Simulation summary

α-cristobalite SiO2(101) slab with single (Q3) silanols at a coverage of 4.9 nm⁻², C atom (in C2H7O3Si; bonded to 3 H and O; one of 2 alike) of the adsorbed product of the step O-Si(nPr)(OMe)2* + H2O → O-Si(OH)(OMe)2* + C3H8 (earlier: Si(nPr)(OMe)3 binds at O-H and loses OMe as MeOH), coverage 0.61 per nm² / HSE06 ΔSCF on r2SCAN+rVV10 geometries (remark: not checked against measurements; the product may have lower forms) / core-level C 1s binding-energy shift (relative to C bonded to 3 H and O in gaseous Si(nPr)(OMe)3, a mean over 3 such atoms): -0.03 eV
bare w-ZnO(10-10), C atom (in C4H10N; bonded to 3 H and C; one of 2 alike) of the adsorbed product of the step SiH2(NEt2)2 → SiH2(NEt2)* + NEt2*, coverage 0.75 per nm² / HSE06 ΔSCF on r2SCAN+rVV10 geometries (remark: not checked against measurements; the product may have lower forms) / core-level C 1s binding-energy shift (relative to C bonded to 3 H and C in gaseous SiH2(NEt2)2): -0.40 eV